Computed values

AgPuCl4 (space group C2/m) / HSE06 / calculated band gap 3.24 eV
Rb2Cd2Po2S (space group C2/m) / r²SCAN+rVV10 / electrons per atom (filled shells, Rb 4p) 6.0 / band centre from the valence band top (filled shells, Rb 4p) -10.79 eV / electrons per atom (filled shells, Cd 4d) 10 / band centre from the valence band top (filled shells, Cd 4d) -8.23 eV / electrons per atom (filled shells, Po 6p) 5.1 / band centre from the valence band top (filled shells, Po 6p) -1.43 eV